Relaxed structures from a DFT study of one Xe atom in amorphous GeSe2

They can include metastable forms, forms that only their symmetry keeps from distorting, and reference structures, such as a clean host or a free molecule. Many lattices were held, and may come from another functional. Learned potentials proposed many of the starting structures, and made any amorphous part.

A cell of the film with one added Xe (34 Ge, 68 Se and 1 Xe atoms), relaxed in r2SCAN+rVV10:
103
Lattice="14.2692 0.4928 0.2556 0.4714 14.204 0.0246 0.2429 0.0458 15.202" pbc="T T T"
Ge 5.139 4.432 0.274
Se 6.685 6.192 0.268
Se 12.217 1.927 0.432
Se 10.617 5.401 0.381
Se 2.97 5.326 0.462
Se 5.429 10.152 0.831
Ge 3.167 9.077 0.895
Se 1.674 11.291 0.968
Se 9.26 11.534 0.952
Ge 3.46 13.139 1.018
Se 1.553 0.827 1.579
Se 12.116 9.267 1.669
Ge 10.519 13.425 1.684
Ge 7.927 2.56 1.793
Se 5.532 3.004 2.259
Se 8.798 7.97 2.275
Ge 10.035 9.964 2.534
Se 0.474 6.436 2.594
Se 8.191 0.414 2.711
Se 12.564 13.178 2.927
Ge 4.925 10.67 3.03
Se 8.766 4.381 3.083
Se 4.329 12.96 3.258
Se 3.19 9.121 3.422
Se 5.292 6.822 3.532
Ge 13.02 8.345 3.65
Ge 6.494 4.731 3.863
Ge 7.22 8.177 4.018
Se 3.065 4.542 4.316
Se 6.757 10.427 4.54
Se 11.119 1.343 4.69
Ge 0.907 5.363 4.684
Se 9.962 10.893 4.71
Ge 12.184 11.631 4.723
Se 13.993 10.136 4.841
Se 11.33 7.319 4.969
Se 1.044 13.678 5.175
Se 13.511 4.272 5.505
Se 6.225 3.51 5.894
Se 10.012 2.974 6.038
Se 8.142 7.187 6.004
Ge 13.144 14.629 6.31
Ge 3.923 3.931 6.483
Se 0.621 6.865 6.5
Se 4.373 12.072 6.521
Ge 12.761 6.281 6.567
Se 4.439 8.203 6.594
Se 2.431 2.139 6.785
Se 12.221 12.509 6.919
Ge 2.112 12.568 7.019
Ge 6.644 8.25 7.487
Se 1.407 10.36 7.549
Se 5.573 0.902 7.721
Ge 3.779 10.13 7.784
Se 7.246 10.509 8.013
Ge 10.197 1.866 8.111
Se 12.581 1.585 8.315
Se 9.529 13.994 8.344
Se 4.065 5.265 8.448
Se 11.5 6.132 8.565
Ge 3.386 1.07 8.661
Ge 12.631 10.032 8.787
Se 0.445 3.933 9.017
Se 2.175 13.663 9.139
Ge 7.143 0.598 9.478
Se 9.232 3.553 9.489
Se 6.817 7.356 9.68
Se 10.345 9.855 9.73
Ge 2.59 4.223 10.024
Ge 6.463 9.688 10.12
Se 4.139 10.21 10.126
Ge 13.237 6.005 10.24
Se 13.234 11.935 10.302
Se 14.088 8.243 10.506
Se 6.317 13.168 10.592
Se 3.426 2.132 10.772
Se 7.798 2.362 10.931
Ge 11.218 11.319 11.295
Xe 11.931 1.371 11.693
Se 2.721 5.66 11.906
Se 12.305 4.828 12.034
Se 9.912 13.123 12.164
Se 8.825 5.83 12.264
Se 7.455 10.019 12.256
Ge 7.681 12.402 12.394
Se 1.594 9.629 12.456
Se 10.051 7.826 12.818
Ge 13.766 9.083 12.783
Se 1.06 13.573 13.086
Se 4.283 11.397 13.167
Se 11.802 10.234 13.399
Se 0.753 3.017 13.583
Se 5.044 2.955 13.706
Ge 2.882 4.043 13.683
Ge 11.812 6.464 13.669
Ge 2.035 11.532 13.803
Ge 4.66 13.746 13.809
Se 13.899 7.349 14.369
Se 7.073 13.416 14.404
Ge 8.769 5.059 14.497
Se 8.436 2.692 14.637
Ge 0.51 0.973 14.835
Se 11.667 14.356 14.882

A cell of the film with one added Xe (34 Ge, 68 Se and 1 Xe atoms), relaxed in r2SCAN+rVV10:
103
Lattice="14.7423 -0.069 0.022 -0.0664 14.4732 -0.4924 0.0221 -0.4959 14.7514" pbc="T T T"
Se 14.615 9.958 -0.28
Se 2.915 5.759 -0.001
Se 4.907 13.609 -0.045
Se 5.691 2.923 0.13
Se 6.426 6.384 0.646
Se 3.695 9.799 0.65
Se 10.605 1.702 0.76
Ge 6.903 12.684 0.813
Se 2.383 1.869 1.023
Se 10.243 5.72 1.309
Ge 1.516 10.475 1.363
Ge 4.656 1.259 1.498
Ge 4.363 6.254 1.825
Se 1.938 12.7 2.131
Ge 10.23 3.536 2.237
Ge 8.031 5.675 2.245
Se 6.359 10.817 2.198
Se 8.363 13.84 2.292
Ge 3.496 8.432 2.59
Se 13.071 11.5 2.646
Xe 0.43 5.014 2.778
Se 1.179 8.807 3.024
Se 7.991 3.46 3.066
Se 9.924 10.296 3.23
Ge 14.675 13.067 3.357
Se 13.973 0.797 3.476
Ge 8.094 11.77 3.465
Se 4.611 4.846 3.699
Se 5.192 1.361 3.751
Se 7.915 7.415 3.798
Se 11.917 3.347 3.879
Se 11.732 7.455 4.4
Ge 11.459 11.661 4.372
Ge 2.989 0.536 4.519
Se 4.738 8.914 4.576
Se 10.771 13.934 4.718
Ge 11.691 5.252 5.284
Ge 4.751 6.634 5.286
Se 7.475 11.894 5.736
Se 0.25 13.247 5.678
Ge 14.703 1.05 5.764
Se 1.872 2.45 5.804
Se 3.931 13.702 5.856
Ge 8.354 6.665 5.985
Ge 8.915 13.693 6.229
Se 7.687 1.223 6.367
Se 13.784 5.326 6.394
Se 2.775 6.223 6.489
Ge 11.228 8.601 6.454
Se 12.167 10.786 6.47
Se 9.751 4.832 6.581
Se 8.927 8.75 6.918
Se 6.303 6.016 6.976
Se 13.005 1.596 7.354
Ge 5.594 0.507 7.461
Ge 13.681 3.732 8.101
Se 4.497 2.49 8.411
Se 9.882 13.408 8.404
Ge 3.236 7.45 8.457
Se 12.34 7.994 8.476
Se 4.999 9.076 8.537
Se 1.076 8.361 8.557
Se 6.115 13.468 8.655
Se 1.238 3.772 8.753
Se 2.599 12.004 9.164
Se 8.388 2.419 9.305
Ge 11.311 6.258 9.731
Se 12.121 4.04 9.848
Se 8.933 6.192 9.784
Ge 8.147 0.118 9.875
Se 3.836 5.991 10.24
Ge 4.014 10.428 10.24
Se 8.94 9.969 10.602
Ge 1.702 5.091 10.703
Se 0.213 0.042 10.772
Ge 4.422 2.3 10.776
Ge 0.922 8.643 10.887
Se 14.033 10.304 11.01
Ge 2.182 13.497 10.97
Se 5.593 11.756 11.421
Ge 9.431 7.819 11.467
Ge 7.999 2.619 11.62
Se 11.64 0.943 11.832
Se 5.936 3.809 11.838
Se 0.221 6.546 11.88
Se 11.679 7.238 11.891
Se 4.247 0.286 12.033
Se 2.367 3.031 11.992
Se 2.958 9.175 11.957
Se 8.009 0.322 12.25
Ge 7.278 10.355 12.254
Ge 13.706 0.314 12.81
Se 9.37 3.994 12.961
Se 6.336 8.312 12.963
Ge -0.03 11.404 13.004
Se 2.029 12.578 13.14
Ge 11.078 2.479 13.552
Se 8.46 7.519 13.578
Se 13.068 12.898 13.675
Se 13.029 3.832 13.766
Se 8.472 11.614 13.845
Se 14.353 2.016 14.422
Ge 3.465 2.993 14.377

A cell of the film with one added Xe (34 Ge, 68 Se and 1 Xe atoms), relaxed in r2SCAN+rVV10:
103
Lattice="14.7423 -0.069 0.022 -0.0664 14.4732 -0.4924 0.0221 -0.4959 14.7514" pbc="T T T"
Se -0.002 10.009 -0.28
Se 4.916 13.55 -0.072
Xe 11.145 9.408 0.069
Se 5.599 2.897 0.207
Se 2.617 5.578 0.378
Se 10.616 1.787 0.738
Se 6.279 6.356 0.703
Se 3.752 9.691 0.754
Ge 6.874 12.605 0.835
Se 2.325 1.709 1.11
Se 10.143 5.846 1.188
Ge 1.584 10.428 1.428
Ge 4.625 1.16 1.528
Ge 4.278 6.148 1.973
Ge 10.323 3.689 2.15
Ge 7.992 5.708 2.232
Se 1.974 12.66 2.186
Se 8.367 13.815 2.238
Se 6.321 10.819 2.314
Ge 3.48 8.353 2.707
Se 13.05 11.521 2.683
Se 8.133 3.515 3.11
Se 1.156 8.751 3.071
Se 13.959 0.786 3.412
Se 9.887 10.353 3.414
Ge 14.681 13.074 3.352
Se 12.274 3.738 3.506
Ge 8.055 11.828 3.535
Se 5.228 1.264 3.763
Se 4.719 4.772 3.828
Se 7.936 7.478 3.763
Se 11.86 7.672 4.338
Ge 11.458 11.767 4.428
Ge 2.996 0.557 4.548
Se 4.727 8.865 4.675
Se 10.723 14.031 4.724
Ge 11.894 5.437 5.116
Ge 4.859 6.586 5.383
Ge 14.696 1.112 5.678
Se 1.866 2.518 5.734
Se 0.245 13.323 5.671
Se 7.401 11.998 5.789
Ge 8.483 6.715 5.919
Se 3.854 13.774 5.956
Se 13.971 5.436 6.263
Ge 8.884 13.766 6.258
Se 7.639 1.287 6.402
Se 9.954 4.88 6.364
Ge 11.309 8.723 6.426
Se 12.206 10.924 6.525
Se 2.919 6.097 6.609
Se 9.007 8.796 6.891
Se 6.49 6.033 7.013
Se 12.969 1.738 7.185
Ge 5.559 0.563 7.522
Ge 13.755 3.821 7.955
Se 12.421 8.004 8.403
Se 9.873 13.451 8.416
Se 4.512 2.562 8.484
Ge 3.273 7.414 8.534
Se 1.113 8.34 8.563
Se 5.013 9.052 8.591
Se 1.259 3.734 8.746
Se 6.099 13.493 8.684
Se 2.563 11.989 9.157
Se 8.349 2.438 9.34
Se 8.953 6.098 9.527
Ge 11.321 6.259 9.58
Se 12.199 4.079 9.708
Ge 8.134 0.136 9.904
Ge 3.977 10.424 10.246
Se 3.8 5.987 10.363
Se 8.827 9.87 10.58
Ge 1.657 5.059 10.721
Se 0.208 0.047 10.77
Ge 4.398 2.33 10.848
Ge 0.899 8.62 10.891
Ge 2.174 13.501 10.956
Se 13.983 10.253 11.065
Ge 9.287 7.666 11.299
Se 5.562 11.74 11.421
Ge 7.977 2.614 11.655
Se 11.66 0.921 11.808
Se 11.549 7.153 11.775
Se 5.926 3.807 11.931
Se 0.155 6.531 11.853
Se 4.239 0.278 12.038
Se 2.911 9.203 11.983
Se 2.334 3.03 12.057
Ge 7.156 10.228 12.233
Se 8.013 0.315 12.282
Se 6.091 8.173 12.711
Ge 13.71 0.285 12.817
Se 9.41 4.005 12.897
Ge -0.006 11.384 13.022
Se 2.028 12.594 13.125
Se 8.122 7.147 13.274
Ge 11.11 2.489 13.495
Se 13.079 3.821 13.71
Se 13.074 12.87 13.689
Se 8.381 11.417 13.856
Se 14.341 1.987 14.435
Ge 3.347 2.908 14.512

A cell of the film with one added Xe (34 Ge, 68 Se and 1 Xe atoms), relaxed in r2SCAN+rVV10:
103
Lattice="14.7423 -0.069 0.022 -0.0664 14.4732 -0.4924 0.0221 -0.4959 14.7514" pbc="T T T"
Se 14.676 9.951 -0.213
Se 4.947 13.581 -0.099
Se 5.612 2.926 0.166
Se 2.631 5.618 0.321
Se 10.62 1.767 0.74
Se 6.249 6.4 0.714
Se 3.694 9.707 0.744
Ge 6.917 12.651 0.804
Se 2.332 1.746 1.059
Se 10.065 5.811 1.154
Xe 13.712 6.79 1.343
Ge 4.629 1.194 1.491
Ge 1.558 10.49 1.458
Ge 4.235 6.201 1.973
Ge 10.275 3.669 2.142
Se 1.936 12.764 2.087
Ge 7.937 5.675 2.235
Se 6.365 10.804 2.21
Se 8.37 13.832 2.265
Se 13.082 11.497 2.673
Ge 3.501 8.434 2.752
Se 8.084 3.476 3.096
Se 1.274 9.04 3.33
Se 9.935 10.318 3.252
Ge 14.671 13.102 3.329
Se 13.918 0.808 3.432
Ge 8.095 11.778 3.463
Se 12.181 3.692 3.565
Se 5.208 1.287 3.733
Se 4.686 4.793 3.806
Se 7.987 7.418 3.798
Se 11.816 7.632 4.428
Ge 11.457 11.705 4.389
Ge 2.975 0.573 4.514
Se 4.867 8.873 4.66
Se 10.745 13.975 4.707
Ge 11.825 5.389 5.186
Ge 4.858 6.591 5.374
Se 0.259 13.314 5.646
Ge 14.683 1.107 5.697
Se 1.847 2.523 5.726
Se 7.452 11.904 5.725
Se 3.852 13.746 5.886
Ge 8.442 6.637 5.964
Ge 8.888 13.705 6.217
Se 7.644 1.224 6.347
Se 13.912 5.405 6.309
Se 9.914 4.83 6.475
Se 2.858 6.211 6.539
Ge 11.239 8.68 6.498
Se 12.125 10.886 6.525
Se 8.931 8.737 6.922
Se 6.435 5.944 7.021
Se 12.973 1.7 7.246
Ge 5.556 0.523 7.466
Ge 13.728 3.801 8.011
Se 4.482 2.514 8.426
Se 9.856 13.406 8.388
Ge 3.269 7.447 8.506
Se 12.378 8.027 8.49
Se 1.108 8.36 8.581
Se 5.036 9.058 8.585
Se 6.085 13.456 8.63
Se 1.256 3.763 8.739
Se 2.594 11.962 9.159
Se 8.336 2.408 9.274
Se 8.963 6.147 9.706
Ge 11.335 6.275 9.715
Se 12.162 4.067 9.76
Ge 8.115 0.107 9.851
Se 3.83 5.984 10.294
Ge 4.025 10.421 10.26
Se 8.906 9.9 10.602
Se 0.187 -0.014 10.741
Ge 1.688 5.077 10.709
Ge 4.384 2.312 10.793
Ge 0.936 8.631 10.912
Ge 2.168 13.478 10.945
Se 14.027 10.263 11.082
Ge 9.373 7.739 11.444
Se 5.613 11.759 11.412
Ge 7.96 2.597 11.588
Se 11.586 0.778 11.807
Se 5.915 3.796 11.861
Se 0.211 6.537 11.883
Se 11.625 7.194 11.911
Se 4.223 0.277 12.01
Se 2.337 3.036 12.024
Se 2.967 9.179 11.988
Se 7.982 0.303 12.226
Ge 7.253 10.309 12.255
Ge 13.682 0.23 12.783
Se 9.388 3.96 12.86
Se 6.239 8.278 12.902
Ge 0.013 11.38 13.052
Se 2.052 12.584 13.124
Ge 11.059 2.409 13.446
Se 13.031 3.731 13.513
Se 8.319 7.371 13.509
Se 13.087 12.85 13.707
Se 8.48 11.53 13.848
Se 14.319 1.971 14.344
Ge 3.363 2.943 14.467

A cell of the film with one added Xe (34 Ge, 68 Se and 1 Xe atoms), relaxed in r2SCAN+rVV10:
103
Lattice="14.7423 -0.069 0.022 -0.0664 14.4732 -0.4924 0.0221 -0.4959 14.7514" pbc="T T T"
Se 14.615 9.972 -0.255
Se 2.903 5.766 0.024
Se 4.902 13.617 -0.031
Se 5.685 2.932 0.145
Se 6.416 6.397 0.659
Se 3.693 9.817 0.678
Se 10.594 1.727 0.783
Ge 6.897 12.698 0.833
Se 2.377 1.876 1.033
Se 10.235 5.747 1.315
Ge 1.513 10.489 1.391
Ge 4.649 1.264 1.51
Ge 4.357 6.263 1.845
Se 6.352 10.84 2.228
Se 1.938 12.715 2.161
Ge 10.235 3.568 2.255
Ge 8.027 5.697 2.257
Se 8.355 13.863 2.307
Ge 3.49 8.441 2.61
Se 13.072 11.528 2.671
Xe 0.493 5.008 2.842
Se 1.174 8.816 3.046
Se 8 3.487 3.094
Se 9.923 10.325 3.249
Ge 14.678 13.089 3.388
Se 13.985 0.822 3.503
Ge 8.091 11.797 3.487
Se 4.62 4.859 3.719
Se 5.191 1.373 3.762
Se 7.917 7.443 3.805
Se 11.946 3.399 3.876
Se 11.748 7.489 4.423
Ge 11.455 11.691 4.393
Ge 2.993 0.55 4.543
Se 4.732 8.927 4.595
Se 10.772 13.966 4.732
Ge 11.707 5.285 5.304
Ge 4.758 6.646 5.307
Se 0.251 13.271 5.71
Ge 14.713 1.075 5.791
Se 1.889 2.464 5.829
Se 7.483 11.925 5.761
Se 3.938 13.717 5.873
Ge 8.365 6.696 5.992
Ge 8.918 13.73 6.245
Se 7.681 1.255 6.382
Se 13.796 5.355 6.424
Se 2.79 6.228 6.519
Ge 11.235 8.632 6.475
Se 12.164 10.822 6.494
Se 9.763 4.864 6.593
Se 8.932 8.78 6.931
Se 6.321 6.038 6.989
Se 13.012 1.625 7.376
Ge 5.596 0.531 7.477
Ge 13.687 3.759 8.129
Se 4.503 2.513 8.43
Se 9.888 13.446 8.416
Ge 3.246 7.466 8.481
Se 12.342 8.03 8.503
Se 1.081 8.367 8.577
Se 5.003 9.097 8.556
Se 6.122 13.497 8.673
Se 1.243 3.79 8.783
Se 2.598 12.024 9.182
Se 8.389 2.453 9.325
Se 8.94 6.219 9.799
Ge 11.317 6.29 9.756
Ge 8.152 0.151 9.89
Se 12.121 4.069 9.871
Se 3.845 6.012 10.269
Ge 4.015 10.449 10.256
Se 8.94 9.992 10.618
Ge 1.71 5.114 10.727
Se 0.208 0.058 10.801
Ge 4.42 2.316 10.794
Ge 0.928 8.658 10.907
Se 14.04 10.321 11.029
Ge 2.177 13.512 10.994
Se 5.595 11.778 11.435
Ge 9.428 7.842 11.487
Ge 7.999 2.643 11.64
Se 11.643 0.966 11.855
Se 5.933 3.824 11.861
Se 0.226 6.563 11.903
Se 11.677 7.268 11.917
Se 2.365 3.047 12.008
Se 2.962 9.196 11.976
Se 4.243 0.303 12.053
Se 8.015 0.346 12.266
Ge 7.273 10.371 12.268
Ge 13.703 0.329 12.841
Se 9.374 4.018 12.976
Se 6.326 8.329 12.975
Ge -0.03 11.417 13.028
Se 2.031 12.589 13.162
Ge 11.077 2.5 13.576
Se 8.449 7.538 13.595
Se 13.066 12.91 13.7
Se 13.029 3.849 13.802
Se 8.466 11.626 13.865
Ge 3.459 3.003 14.393
Se 14.344 2.027 14.459

A cell of the film with one added Xe (34 Ge, 68 Se and 1 Xe atoms), relaxed in r2SCAN+rVV10:
103
Lattice="14.7423 -0.069 0.022 -0.0664 14.4732 -0.4924 0.0221 -0.4959 14.7514" pbc="T T T"
Se 14.563 9.898 -0.25
Se 4.863 13.459 -0.076
Se 5.616 2.782 0.18
Se 2.688 5.516 0.278
Se 6.377 6.205 0.58
Se 3.683 9.739 0.695
Se 10.679 1.766 0.761
Ge 6.876 12.587 0.78
Se 2.311 1.663 1.066
Se 10.223 5.821 1.164
Ge 1.465 10.299 1.422
Ge 4.595 1.078 1.508
Ge 4.375 6.072 1.851
Ge 10.405 3.676 2.164
Ge 8.059 5.664 2.178
Se 6.348 10.745 2.202
Se 8.297 13.813 2.234
Se 1.935 12.497 2.322
Ge 3.51 8.253 2.542
Se 13.054 11.5 2.707
Se 1.133 8.342 2.759
Se 8.212 3.496 3.111
Se 9.904 10.336 3.248
Se 13.926 0.788 3.315
Ge 14.64 13.093 3.389
Se 12.342 3.781 3.538
Ge 8.049 11.77 3.455
Se 5.162 1.203 3.749
Se 7.954 7.43 3.709
Se 4.715 4.731 3.755
Se 11.83 7.684 4.374
Ge 11.406 11.747 4.377
Ge 2.926 0.504 4.536
Se 4.716 8.792 4.536
Se 10.678 14.016 4.669
Ge 11.889 5.455 5.161
Ge 4.817 6.539 5.315
Ge 14.591 1.227 5.588
Se 1.828 2.533 5.655
Se 7.409 11.925 5.717
Se 0.069 13.488 5.71
Ge 8.451 6.659 5.879
Xe 1.477 10.307 5.905
Se 3.807 13.734 5.945
Ge 8.846 13.729 6.204
Se 13.946 5.56 6.333
Se 7.594 1.247 6.368
Se 9.952 4.87 6.405
Ge 11.23 8.727 6.447
Se 12.048 10.956 6.527
Se 2.899 6.041 6.582
Se 6.449 5.973 6.945
Se 8.918 8.748 6.86
Se 12.868 1.898 7.093
Ge 5.524 0.522 7.492
Ge 13.739 3.899 7.977
Se 9.847 13.418 8.36
Se 4.496 2.517 8.469
Se 12.323 8.116 8.481
Ge 3.251 7.296 8.556
Se 4.937 8.99 8.551
Se 6.087 13.458 8.648
Se 1.02 8.022 8.703
Se 1.23 3.714 8.765
Se 2.558 11.919 9.195
Se 8.352 2.419 9.321
Se 8.966 6.159 9.704
Ge 11.336 6.316 9.687
Se 12.212 4.137 9.766
Ge 8.122 0.11 9.86
Ge 3.974 10.344 10.26
Se 3.839 5.87 10.365
Se 8.886 9.905 10.564
Se 0.194 -0.051 10.772
Ge 4.389 2.246 10.827
Ge 1.675 4.997 10.768
Ge 0.919 8.498 11.004
Se 14.058 10.193 11.028
Ge 2.158 13.42 10.998
Ge 9.397 7.764 11.428
Se 5.574 11.691 11.383
Ge 7.979 2.571 11.639
Se 11.642 0.925 11.793
Se 5.909 3.723 11.925
Se 11.652 7.232 11.879
Se 4.228 0.204 12.046
Se 2.326 2.926 12.034
Se 2.97 9.098 12.01
Se 0.254 6.431 12.059
Se 8.008 0.268 12.239
Ge 7.239 10.28 12.23
Ge 13.685 0.262 12.797
Se 9.365 3.966 12.937
Se 6.277 8.246 12.939
Ge 14.679 11.267 13.043
Se 2 12.491 13.163
Ge 11.099 2.473 13.504
Se 8.397 7.42 13.523
Se 13.067 3.807 13.694
Se 13.027 12.845 13.652
Se 8.45 11.519 13.821
Se 14.347 1.977 14.395
Ge 3.375 2.826 14.462

A cell of the film (34 Ge and 68 Se atoms), relaxed in r2SCAN+rVV10:
102
Lattice="14.7423 -0.069 0.022 -0.0664 14.4732 -0.4924 0.0221 -0.4959 14.7514" pbc="T T T"
Se 14.582 9.933 -0.253
Se 4.917 13.545 -0.089
Se 5.603 2.893 0.197
Se 2.624 5.58 0.343
Se 10.64 1.811 0.734
Se 6.288 6.342 0.654
Se 3.652 9.704 0.722
Ge 6.891 12.617 0.803
Se 2.323 1.707 1.078
Se 10.156 5.875 1.171
Ge 1.47 10.384 1.422
Ge 4.619 1.154 1.51
Ge 4.287 6.158 1.934
Ge 10.339 3.716 2.14
Ge 7.996 5.721 2.2
Se 6.326 10.783 2.22
Se 1.919 12.613 2.179
Se 8.338 13.813 2.257
Ge 3.449 8.351 2.673
Se 13.031 11.519 2.657
Se 8.145 3.532 3.085
Se 1.117 8.689 3.064
Se 9.903 10.32 3.269
Se 13.93 0.793 3.424
Ge 14.647 13.077 3.352
Se 12.265 3.75 3.531
Ge 8.053 11.769 3.471
Se 5.201 1.264 3.749
Se 4.71 4.784 3.797
Se 7.922 7.468 3.757
Se 11.838 7.646 4.381
Ge 11.423 11.729 4.379
Ge 2.971 0.532 4.523
Se 4.702 8.87 4.639
Se 10.703 13.996 4.697
Ge 11.864 5.417 5.168
Ge 4.835 6.592 5.357
Ge 14.679 1.115 5.69
Se 1.862 2.5 5.72
Se 7.411 11.922 5.732
Se 0.213 13.321 5.672
Ge 8.459 6.689 5.915
Se 3.837 13.74 5.923
Ge 8.856 13.719 6.215
Se 13.938 5.44 6.317
Se 7.615 1.243 6.37
Se 9.922 4.865 6.415
Ge 11.277 8.708 6.455
Se 12.138 10.92 6.502
Se 2.906 6.104 6.6
Se 8.972 8.772 6.888
Se 6.457 6.016 6.991
Se 12.966 1.738 7.226
Ge 5.539 0.529 7.493
Ge 13.742 3.825 8.009
Se 9.839 13.402 8.376
Se 4.492 2.524 8.467
Ge 3.291 7.41 8.529
Se 12.402 8.059 8.456
Se 1.13 8.33 8.569
Se 5.043 9.039 8.596
Se 6.082 13.473 8.663
Se 1.259 3.749 8.762
Se 2.594 11.973 9.179
Se 8.359 2.417 9.302
Se 8.982 6.164 9.661
Ge 11.354 6.312 9.682
Se 12.187 4.108 9.765
Ge 8.124 0.115 9.868
Se 3.835 5.976 10.347
Ge 4.019 10.411 10.26
Se 8.868 9.911 10.571
Ge 1.69 5.069 10.73
Se 0.244 0.04 10.78
Ge 4.405 2.299 10.832
Ge 0.932 8.628 10.896
Se 14.033 10.28 11.028
Ge 2.191 13.47 10.988
Ge 9.367 7.755 11.404
Se 5.596 11.751 11.42
Ge 7.999 2.601 11.619
Se 11.681 0.949 11.79
Se 5.939 3.777 11.905
Se 0.196 6.539 11.872
Se 11.624 7.239 11.877
Se 2.349 3.024 12.044
Se 2.954 9.174 11.987
Se 4.244 0.269 12.061
Se 8.033 0.303 12.247
Ge 7.235 10.296 12.248
Ge 13.725 0.307 12.808
Se 9.406 4.008 12.88
Se 6.227 8.262 12.887
Ge -0.033 11.38 13.025
Se 2.029 12.545 13.155
Ge 11.12 2.509 13.484
Se 8.32 7.371 13.472
Se 13.084 3.846 13.703
Se 13.069 12.895 13.672
Se 8.463 11.498 13.855
Se 14.35 2.014 14.424
Ge 3.354 2.907 14.491
